- m-hafnium oxide, (Zr_Hf + Al_Hf) complex, charge 0, spin 1/2, about C1 symmetry, nucleus: Hf with 7 O at 2.04 to 2.29 Å, 2.29 Å from the atom with the most spin: HSE (remark: a lower, rearranged state exists; the isotropic part lacks core polarization) principal component of A(¹⁷⁷Hf) with the smallest absolute value -13.0 MHz, hafnium-177 hyperfine interaction tensor eigenvalue with the middle absolute value -13.6 MHz, principal component of A(¹⁷⁷Hf) with the largest absolute value -15.5 MHz